r2SCAN predicts that hexagonal ZrP (P63/mmc) has a Drude plasma frequency in the a direction of 3.5 eV and a plasma energy along the c axis of 2.5 eV.
PBEsol+SOC gives BaSn (Cmcm) an ωp of 1.8 eV, a root-mean-square Fermi velocity of 0.38 ×10⁶ m/s, a logarithmic average phonon frequency ω_log of 8.1 meV, a λ-weighted rms phonon frequency √⟨ω²⟩ of 9.9 meV, a λ⟨(ħω)²⟩ of 18 meV² and a phonon energy at which the cumulative electron-phonon coupling λ(ω) reaches half its total of 8.6 meV.